Crystal & Space group & Case & experimental value & Functional & Remark & Result \\
\hline
ordered Mg$_{0.5}$Zn$_{0.5}$Te & P-4m2 & temperature: 300 & - & Boltzmann equation in PBEsol & - & mean lattice thermal conductivity at 300 K by the Boltzmann equation in PBEsol 9.66 W/(m K); lattice thermal conductivity in its worst direction at 300 K by the Boltzmann equation in PBEsol 8.30 W/(m K); ratio of the best direction's lattice thermal conductivity to the worst's at 300 K by the Boltzmann equation in PBEsol 1.25; mean width of the phonons, as a share of their frequency, at 300 K by the Boltzmann equation in PBEsol 1.16 %; share of the lattice thermal conductivity that is tunnelling between modes at 300 K by the Boltzmann equation in PBEsol 0.54 % \\
NaLa$_{4}$S$_{5}$ & I4/m & temperature: 300 & - & Boltzmann equation in PBEsol & without scattering by electrons; metallic, and in good metals electrons carry most of the heat; the lattice part leaves out scattering by electrons, so may be too high & mean lattice thermal conductivity at 300 K by the Boltzmann equation in PBEsol 16.54 W/(m K); lattice thermal conductivity in its worst direction at 300 K by the Boltzmann equation in PBEsol 13.45 W/(m K); ratio of the best direction's lattice thermal conductivity to the worst's at 300 K by the Boltzmann equation in PBEsol 1.69 \\
wurtzite CdS & P63mc & temperature: 300 & thermal conductivity 0.16 W/(cm K), or 16 W/(m K) (wurtzite, 298 K) & Boltzmann equation in PBEsol & - & mean lattice thermal conductivity at 300 K by the Boltzmann equation in PBEsol 12.71 W/(m K); lattice thermal conductivity in its worst direction at 300 K by the Boltzmann equation in PBEsol 12.31 W/(m K); ratio of the best direction's lattice thermal conductivity to the worst's at 300 K by the Boltzmann equation in PBEsol 1.10; mean width of the phonons, as a share of their frequency, at 300 K by the Boltzmann equation in PBEsol 0.78 %; share of the lattice thermal conductivity that is tunnelling between modes at 300 K by the Boltzmann equation in PBEsol 0.33 % \\
β-Sr$_{2}$SiO$_{4}$ & - & temperature: 300 & - & Boltzmann equation in PBEsol & - & mean lattice thermal conductivity at 300 K by the Boltzmann equation in PBEsol 1.69 W/(m K); lattice thermal conductivity in its worst direction at 300 K by the Boltzmann equation in PBEsol 1.42 W/(m K); ratio of the best direction's lattice thermal conductivity to the worst's at 300 K by the Boltzmann equation in PBEsol 1.49; mean width of the phonons, as a share of their frequency, at 300 K by the Boltzmann equation in PBEsol 3.60 %; share of the lattice thermal conductivity that is tunnelling between modes at 300 K by the Boltzmann equation in PBEsol 26.00 % \\